Calculated properties

compound & space group & case & functional & remark & result \\
\hline
SrTi2Bi2O & P4/mmm & - & DFT (r2SCAN) & - & mean atomic volume 23.2 Å^3/atom \\
Bi₅AlGeO₁₂(100) & C2, no. 5 & - & DFT (r2SCAN) & on (100), nearest to O & dissociation barrier of adsorbed CH₄ (r2SCAN) 1.73 eV; r2SCAN CH₄(g) dissociative chemisorption barrier 1.604 eV; r2SCAN transition-state energy for CH₄ dissociation 1.60 eV \\
CdAl4Sb4S & R3m & - & hybrid DFT (HSE06) & - & calculated direct band gap 1.34 eV; calculated fundamental gap including spin–orbit effects 1.13 eV \\
BaSn₃O₄ & P-62c, no. 190 & gap: G0W0, wavelength: 589, thickness: 500 & r2SCAN+rVV10 with independent particles and G0W0's gap, where absorption reaches 1 per μm & - & photon energy at which the absorption coefficient reaches 1 μm⁻¹ 3.06 eV \\